Calculated properties

When bilayer Ni(OH)2 is calculated with r²SCAN+rVV10 (remark: this method failed a lab check: normal stiffness), the interfacial normal stiffness is 177 GPa/nm.

We ran r²SCAN+rVV10 on bilayer Ta2NiS6 and found that its interfacial normal stiffness is 60.2 GPa/nm, its shear-mode force constant per unit area is 23.9 GPa/nm and its gap between the layers' outermost nuclei is 2.42 Å.

When bilayer Pd3Pb2Te2 is calculated with r²SCAN+rVV10 (remark: this method failed a lab check: normal stiffness), the interfacial normal stiffness is 79.7 GPa/nm.

When bilayer ZrTe is calculated with r²SCAN+rVV10, the interfacial normal stiffness is 66.2 GPa/nm, the shear-mode force constant per unit area is 39.4 GPa/nm and the gap between the layers' outermost nuclei is 2.89 Å.

When bilayer TaSe2Cl2 is calculated with r²SCAN+rVV10, the interfacial normal stiffness is 43.6 GPa/nm, the shear-mode force constant per unit area is 12.2 GPa/nm and the gap between the layers' outermost nuclei is 2.23 Å.

When bilayer CaPS3 is calculated with r²SCAN+rVV10, the interfacial normal stiffness is 42.0 GPa/nm, the shear-mode force constant per unit area is 9.42 GPa/nm and the gap between the layers' outermost nuclei is 3.22 Å.

When bilayer SbPO4 is calculated with r²SCAN+rVV10 (remark: this method failed a lab check: normal stiffness), the interfacial normal stiffness is 116 GPa/nm.

When bilayer MgB2Se6 is calculated with r²SCAN+rVV10, the interfacial normal stiffness is 47.8 GPa/nm, the shear-mode force constant per unit area is 8.05 GPa/nm and the gap between the layers' outermost nuclei is 2.42 Å.